Calculated properties

amorphous Al2O3 with 7.2 OH/nm², MoOCl4 adsorbed on a full inhibitor layer of acetylacetone (enol) (bound by Hacac + OH* → C5H7O2* + H2O; 3.6 per nm²), supercell area 1.11 nm², p_gas = 10 Pa; transition-state theory on HSE06-D3(BJ)//r2SCAN+rVV10 (remark: not checked against measurements; one patch of a glass that a learned potential made; the adsorbed precursor is ionized, so this holds only at about one per cell; the slab has a lower form; with estimated vibrations); log10 of the fractional coverage of physisorbed or chemisorbed intact molecules in equilibrium with the gas at 400 °C, not counting reactions: -5.9
bare Ru(0001), (1,3-cyclohexadiene)(p-cymene)ruthenium adsorbed on a full inhibitor layer of acetic acid (bound by AcOH → C2H3O2* + ½ H2; 7.6 per nm²), 1.57 nm² cell, gas at 10 Pa; transition-state theory on optB88-vdW//r2SCAN+rVV10 (remark: not checked against measurements; with estimated vibrations); log10 of the fractional coverage of physisorbed or chemisorbed intact molecules in equilibrium with the gas at 250 °C, not counting reactions: -8.7